Simulation summary

Crystal & Case & Theory & Remark & Energy relative to the bulk rock salt (Fm-3m) phase and free H2O at 0 K [meV per cation] \\
\hline
freestanding MgO thin film with (110) surfaces and 10 cation layers derived from the Fm-3m rocksalt structure & 2×2 lateral supercell (A = 50 Å²), top and bottom surfaces each carrying 7 H$_{2}$O & one-shot HSE06 on r2SCAN+rVV10 orbitals and geometries & not checked against measurements & -125.1 \\